Simulation summary

rev-vdW-DF2 predicts that orthorhombic TiSc2N (Immm, no. 71) has a density of states within about 0.2 eV of the Fermi level of 0.875 states/eV per atom and a mean Fermi velocity of 2.256 10⁵ m/s.
r2SCAN+SOC gives hexagonal Mo2P3 (P-6m2, no. 187) a density of states within about 0.2 eV of the Fermi level of 0.198 states/eV per atom.
optB88-vdW predicts that Fe2Co3Sn (P-3m1) has a density of states within about 0.2 eV of the Fermi level of 1.251 states/eV per atom, a spin polarisation near the Fermi level of -70.74 % and a largest spin moment on one atom of 2.802 μB.
HSE gives orthorhombic CoFe2 (Cmmm, no. 65) a density of states within about 0.2 eV of the Fermi level of 0.275 states/eV per atom, a spin polarisation near the Fermi level of -30.60 % and a largest spin moment on one atom of 3.216 μB.
TM predicts that NbCu (P63/mmc) has a density of states within about 0.2 eV of the Fermi level of 0.537 states/eV per atom and a mean Fermi velocity of 3.021 10⁵ m/s.
r2SCAN+rVV10 gives trigonal Ti3S2Te4 (P3m1, no. 156) (at 6 GPa) (remark: doubtful: the average over energy may be far from the value at the Fermi level itself, and can even change the other way) a density of states within about 0.2 eV of the Fermi level of 0.391 states/eV per atom.
HSE predicts that FeB (P-6m2) (+1.5% biaxial strain in the (11-20) plane) has a density of states within about 0.2 eV of the Fermi level of 0.275 states/eV per atom, a mean Fermi velocity of 5.642 10⁵ m/s, an energy relative to the unstrained cell of 7.596 meV/atom and a mean in-plane stress, positive in tension of 10.21 GPa.
GGA-PBEsol gives BAl3P3Sb (P3m1) a density of states within about 0.2 eV of the Fermi level of 0.163 states/eV per atom, a shear modulus (Hill average) of 29.43 GPa, a Young's modulus (Hill average) of 78.54 GPa, an elastic constant C11 of 103.1 GPa, an elastic constant C12 of 64.87 GPa and an elastic constant C13 of 48.92 GPa.
HSE predicts that cubic SnAlY6C2 (Fm-3m, no. 225) has a density of states within about 0.2 eV of the Fermi level of 0.251 states/eV per atom, a shear modulus (Hill average) of 72.66 GPa, a Young's modulus (Hill average) of 170.4 GPa, an elastic constant C11 of 194.4 GPa, an elastic constant C12 of 32.84 GPa and an elastic constant C44 of 67.71 GPa.
LAK predicts that tetragonal ZnAl3Ca (I4mm, no. 107) has a density of states within about 0.2 eV of the Fermi level of 0.190 states/eV per atom.
HSE predicts that tetragonal WTa2Si2 (P4/mbm, no. 127) has a density of states within about 0.2 eV of the Fermi level of 0.389 states/eV per atom.
optB86b-vdW gives tetragonal AuTiZr2 (P4/mmm, no. 123) a density of states within about 0.2 eV of the Fermi level of 0.876 states/eV per atom and a mean Fermi velocity of 2.685 10⁵ m/s.
r²SCAN gives rhombohedral FeGeF6 (R-3, no. 148) (remark: doubtful: the run may have ended in a false, metastable or unconverged electronic or spin state) a density of states within about 0.2 eV of the Fermi level of 0.664 states/eV per atom and a spin polarisation near the Fermi level of -100 %.
TPSS predicts that Ti2Bi (I4/mmm) (+2% biaxial strain in the (100) plane) has a density of states within about 0.2 eV of the Fermi level of 1.244 states/eV per atom.
HSE predicts that monoclinic Ga2Mg (C2/c, no. 15) has a density of states within about 0.2 eV of the Fermi level of 0.356 states/eV per atom.
r²SCAN predicts that Ni3Sn (P63/mmc) (-2.4% uniaxial strain along [1-100]) has a density of states within about 0.2 eV of the Fermi level of 0.576 states/eV per atom, an energy relative to the unstrained cell of 5.397 meV/atom and a uniaxial stress, positive in tension of -5.764 GPa.
GGA-PBEsol gives orthorhombic SnCo2Zr2 (Cmmm, no. 65) a density of states within about 0.2 eV of the Fermi level of 0.910 states/eV per atom, a shear modulus (Hill average) of 50.38 GPa, a Young's modulus (Hill average) of 134.2 GPa, a Poisson's ratio (Hill average) of 0.332, a longitudinal speed of sound in a polycrystal of 4.943 km/s and a transverse speed of sound in a polycrystal of 2.482 km/s.
GGA-PBEsol gives L12 FeNi3 (Pm-3m, no. 221) (+2.4% biaxial strain in the (001) plane, other dimensions held) a density of states within about 0.2 eV of the Fermi level of 0.760 states/eV per atom, a mean Fermi velocity of 2.932 10⁵ m/s, a spin polarisation near the Fermi level of -58.23 %, a largest spin moment on one atom of 2.934 μB, an energy relative to the unstrained cell of 17.74 meV/atom and a mean in-plane stress, positive in tension of 10.39 GPa. Experimentally, unstrained FeNi3 (Cu3Au type, Pm-3m) has an ordered moment of 2.97 μB (for Fe, ordered, neutron diffraction).
r2SCAN+SOC gives orthorhombic PtTa (Pmma, no. 51) (+2% uniaxial strain along [001]) a density of states within about 0.2 eV of the Fermi level of 0.783 states/eV per atom, a mean Fermi velocity of 3.786 10⁵ m/s, an energy relative to the unstrained cell of 6.883 meV/atom and a uniaxial stress, positive in tension of 6.624 GPa.
rSCAN predicts that CGe2Si5 (P3m1) has a density of states within about 0.2 eV of the Fermi level of 0.056 states/eV per atom.
GGA-PBEsol predicts that monoclinic MoAs2 (C2/m, no. 12) (+4.5% shear strain between [001] and [010]) has a density of states within about 0.2 eV of the Fermi level of 0.337 states/eV per atom, an energy relative to the unstrained cell of 7.945 meV/atom and a shear stress of 3.429 GPa.
PBEsol+SOC gives Nb2CrRu (Fm-3m) a density of states within about 0.2 eV of the Fermi level of 0.494 states/eV per atom.
HSE predicts that PtTe2 (I4/mmm) has a density of states within about 0.2 eV of the Fermi level of 0.563 states/eV per atom.
r²SCAN predicts that tetragonal ZnAu2Pd (I-4m2, no. 119) (on the lattice of NiAu2Zn) has a density of states within about 0.2 eV of the Fermi level of 0.227 states/eV per atom, a mean Fermi velocity of 11.70 10⁵ m/s, a Drude plasma energy (mean over directions) of 7.479 eV, a Drude plasma energy (in the basal plane) of 6.528 eV, a Drude plasma energy (along c) of 9.088 eV and a resistivity times mean free path, ρλ (mean over directions) of 10.43 10⁻¹⁶ Ω m².
DFT-LDA gives rhombohedral Si5C3 (R3m, no. 160) (+2% uniaxial strain along [0001], other dimensions held) a density of states within about 0.2 eV of the Fermi level of 0.175 states/eV per atom.
GGA-PBEsol predicts that Rh2In3 (P-3m1) has a density of states within about 0.2 eV of the Fermi level of 0.643 states/eV per atom, a shear modulus (Hill average) of 47.74 GPa, a Young's modulus (Hill average) of 127.8 GPa, an elastic constant C11 of 197.3 GPa, an elastic constant C12 of 101.8 GPa and an elastic constant C13 of 86.96 GPa.
r2SCAN+SOC gives A15 PtCr3 a density of states within about 0.2 eV of the Fermi level of 1.421 states/eV per atom.
GGA-PBEsol predicts that Cu2MnSnOSe3 (Cm) has a density of states within about 0.2 eV of the Fermi level of 0.212 states/eV per atom, a spin polarisation near the Fermi level of 39.74 %, a shear modulus (Hill average) of 17.94 GPa, a Young's modulus (Hill average) of 49.70 GPa, a largest spin moment on one atom of 3.750 μB and a Poisson's ratio (Hill average) of 0.385.
GGA-PBEsol predicts that orthorhombic Zn2MgSr (Amm2, no. 38) has a density of states within about 0.2 eV of the Fermi level of 0.538 states/eV per atom, a mean Fermi velocity of 5.618 10⁵ m/s, a shear modulus (Hill average) of 14.22 GPa, a Young's modulus (Hill average) of 37.24 GPa, a Drude plasma energy (mean over directions) of 4.927 eV and a resistivity times mean free path, ρλ (mean over directions) of 14.31 10⁻¹⁶ Ω m².
mBEEF predicts that tetragonal Ag3Sc2 (I4/mmm, no. 139) (at 10 GPa) has a density of states within about 0.2 eV of the Fermi level of 0.551 states/eV per atom.
GGA-PBEsol predicts that monoclinic Sn2PbZnTe4 (P2/m, no. 10) has a density of states within about 0.2 eV of the Fermi level of 0.198 states/eV per atom, a shear modulus (Hill average) of 21.10 GPa, a Young's modulus (Hill average) of 55.28 GPa, a Poisson's ratio (Hill average) of 0.310, a longitudinal speed of sound in a polycrystal of 3.269 km/s and a transverse speed of sound in a polycrystal of 1.714 km/s.
HSE03 gives HfPdCuIn (F-43m) (+4.5% biaxial strain in the (110) plane) a density of states within about 0.2 eV of the Fermi level of 0.337 states/eV per atom, a mean Fermi velocity of 5.600 10⁵ m/s, an energy relative to the unstrained cell of 43.90 meV/atom and a mean in-plane stress, positive in tension of 8.147 GPa.